BaNiSb2O6 [R3] | r²SCAN+U | largest site-resolved magnetic moment 1.69 Bohr magnetons | net magnetization 0.00 T | energy of the lowest non-ferromagnetic order relative to the ferromagnetic state -10 meV per magnetic atom
Mg3VO4 [R-3m] | DFT (r2SCAN) | largest site-resolved magnetic moment 2.09 Bohr magnetons | net magnetization 0.00 T | energy of the lowest non-ferromagnetic order relative to the ferromagnetic state -364 meV per magnetic atom
MnOs intermetallic [P6_3/mmc] | DFT (r2SCAN) | largest site-resolved magnetic moment 3.25 Bohr magnetons | net magnetization 0.00 T | Fermi-level spin polarization magnitude 0.0 % | energy of the lowest non-ferromagnetic order relative to the ferromagnetic state -236.3 meV per magnetic atom
rubidium vanadium oxide (RbVO2) [I-42d] | r²SCAN+U | largest site-resolved magnetic moment 1.48 Bohr magnetons | net magnetization 0.34 T | energy of the lowest non-ferromagnetic order relative to the ferromagnetic state 8 meV per magnetic atom
lithium cobalt iron fluoride (LiCoFeF6) [P321] | r²SCAN+U | largest site-resolved magnetic moment 4.08 Bohr magnetons | net magnetization 0.70 T | energy of the lowest non-ferromagnetic order relative to the ferromagnetic state -16 meV per magnetic atom
thallium lead chromium selenide (TlPbCr3Se6) [C2] | DFT (r2SCAN) | largest site-resolved magnetic moment 2.98 Bohr magnetons | net magnetization 0.39 T | energy of the lowest non-ferromagnetic order relative to the ferromagnetic state 3 meV per magnetic atom
AlMoO2(OH)2 [Fdd2] | DFT (r2SCAN) | largest site-resolved magnetic moment 1.61 Bohr magnetons | net magnetization 0.00 T | energy of the lowest non-ferromagnetic order relative to the ferromagnetic state -63 meV per magnetic atom
KNaMn2O4 [Pmmn] | r²SCAN+U+rVV10 | largest site-resolved magnetic moment 3.31 Bohr magnetons | net magnetization 0.00 T | energy of the lowest non-ferromagnetic order relative to the ferromagnetic state -67 meV per magnetic atom
TiWNi2Ir4 [Amm2] | DFT (r2SCAN) | largest site-resolved magnetic moment 0.41 Bohr magnetons | net magnetization 0.13 T | Fermi-level spin polarization magnitude 4 % | energy of the lowest non-ferromagnetic order relative to the ferromagnetic state 11 meV per magnetic atom
CuFeSeI [P3m1] | r²SCAN+rVV10 | largest site-resolved magnetic moment 3.24 Bohr magnetons | net magnetization 0.00 T
Mn2Pt2SbTe [P-4m2] | DFT (r2SCAN) | largest site-resolved magnetic moment 4.25 Bohr magnetons | net magnetization 0.86 T | Fermi-level spin polarization magnitude 63 % | energy of the lowest non-ferromagnetic order relative to the ferromagnetic state 77 meV per magnetic atom
Cs3Ni2AsO2(AsO4)2 [P1] | r²SCAN+U | largest site-resolved magnetic moment 1.71 Bohr magnetons | net magnetization 0.00 T | energy of the lowest non-ferromagnetic order relative to the ferromagnetic state -5 meV per magnetic atom
copper nickel fluoride (CuNiF6) [P-1] | r²SCAN+U (remark: the magnetic order is undecided) | largest site-resolved magnetic moment 1.15 Bohr magnetons | net magnetization 0.00 T | energy of the lowest non-ferromagnetic order relative to the ferromagnetic state -62 meV per magnetic atom
lead europium iodide (PbEu2I6) [P4_2/m] | DFT (r2SCAN) | largest site-resolved magnetic moment 6.94 Bohr magnetons | net magnetization 0.28 T | energy of the lowest non-ferromagnetic order relative to the ferromagnetic state 0.0 meV per magnetic atom
manganese nickel phosphide (MnNiP) [F-43m] | DFT (r2SCAN) | largest site-resolved magnetic moment 3.62 Bohr magnetons | net magnetization 1.16 T | Fermi-level spin polarization magnitude 100 % | energy of the lowest non-ferromagnetic order relative to the ferromagnetic state 140 meV per magnetic atom
EuIr3P [I4mm] | DFT (r2SCAN) | largest site-resolved magnetic moment 6.50 Bohr magnetons | net magnetization 0.82 T | Fermi-level spin polarization magnitude 41 % | energy of the lowest non-ferromagnetic order relative to the ferromagnetic state 30 meV per magnetic atom
Cs3CoO3(O3) [Ima2] | r²SCAN+U | largest site-resolved magnetic moment 2.83 Bohr magnetons | net magnetization 0.00 T | energy of the lowest non-ferromagnetic order relative to the ferromagnetic state -252.6 meV per magnetic atom
VWO4 [P21212] | DFT (r2SCAN) | largest site-resolved magnetic moment 1.64 Bohr magnetons | net magnetization 0.00 T | Fermi-level spin polarization magnitude 0.0 % | energy of the lowest non-ferromagnetic order relative to the ferromagnetic state -21 meV per magnetic atom
CdMnWI7 [C2/m] | r²SCAN+U+rVV10 (remark: the magnetic order is undecided) | largest site-resolved magnetic moment 4.61 Bohr magnetons | net magnetization 0.00 T | energy of the lowest non-ferromagnetic order relative to the ferromagnetic state -79 meV per magnetic atom
Y3In intermetallic [Pm-3m] | DFT (PBE) | largest site-resolved magnetic moment 0.17 Bohr magnetons | net magnetization 0.08 T | Fermi-level spin polarization magnitude 10 % | energy of the lowest non-ferromagnetic order relative to the ferromagnetic state 1 meV per magnetic atom
TiVO3 [R-3] | r²SCAN+rVV10 | largest site-resolved magnetic moment 1.84 Bohr magnetons | net magnetization 0.00 T | energy of the lowest non-ferromagnetic order relative to the ferromagnetic state -296 meV per magnetic atom
MnCo intermetallic [R-3m] | DFT (r2SCAN) (remark: the magnetic order is undecided) | largest site-resolved magnetic moment 3.37 Bohr magnetons | net magnetization 0.00 T | Fermi-level spin polarization magnitude 0.0 % | energy of the lowest non-ferromagnetic order relative to the ferromagnetic state -4 meV per magnetic atom
NbV2Al intermetallic [Fm-3m] | DFT (PBEsol) | largest site-resolved magnetic moment 1.34 Bohr magnetons | net magnetization 0.00 T | energy of the lowest non-ferromagnetic order relative to the ferromagnetic state -59 meV per magnetic atom
rubidium mercury palladium fluoride (Rb2HgPdF6) [Fm-3m] | hybrid DFT (HSE06) | largest site-resolved magnetic moment 1.42 Bohr magnetons | net magnetization 0.00 T | energy of the lowest non-ferromagnetic order relative to the ferromagnetic state -27 meV per magnetic atom
NH4FeF3 [P-4m2] | r²SCAN+rVV10 | largest site-resolved magnetic moment 3.36 Bohr magnetons | net magnetization 0.00 T | energy of the lowest non-ferromagnetic order relative to the ferromagnetic state -73 meV per magnetic atom
lead beryllium manganese oxide (PbBeMnO4) [Pnma] | r²SCAN+U | largest site-resolved magnetic moment 2.62 Bohr magnetons | net magnetization 0.00 T | energy of the lowest non-ferromagnetic order relative to the ferromagnetic state -1 meV per magnetic atom
sodium lithium nickel oxide (Na2LiNi3O8) [Pm] | r²SCAN+U (remark: the magnetic order is undecided) | largest site-resolved magnetic moment 0.40 Bohr magnetons | net magnetization 0.08 T | energy of the lowest non-ferromagnetic order relative to the ferromagnetic state 0.0 meV per magnetic atom
neptunium iron silicide (NpFeSi) [Pnma] | DFT (r2SCAN) | largest site-resolved magnetic moment 3.39 Bohr magnetons | net magnetization 0.00 T | Fermi-level spin polarization magnitude 0.0 %
MnFe4F15 [C2/c] | r²SCAN+U | largest site-resolved magnetic moment 4.08 Bohr magnetons | net magnetization 0.00 T | energy of the lowest non-ferromagnetic order relative to the ferromagnetic state -103 meV per magnetic atom
hexagonal FeInO3 | hybrid DFT (HSE06) | largest site-resolved magnetic moment 3.88 Bohr magnetons | net magnetization 0.00 T | energy of the lowest non-ferromagnetic order relative to the ferromagnetic state -180 meV per magnetic atom
lithium manganese hydride (LiMnH3) [Pm-3m] | DFT (r2SCAN) | largest site-resolved magnetic moment 2.80 Bohr magnetons | net magnetization 1.01 T | Fermi-level spin polarization magnitude 51 % | energy of the lowest non-ferromagnetic order relative to the ferromagnetic state 69.6 meV per magnetic atom
K2NiSb2 [Cmmm] | DFT (r2SCAN) | largest site-resolved magnetic moment 0.31 Bohr magnetons | net magnetization 0.00 T | Fermi-level spin polarization magnitude 0.0 % | energy of the lowest non-ferromagnetic order relative to the ferromagnetic state -10.4 meV per magnetic atom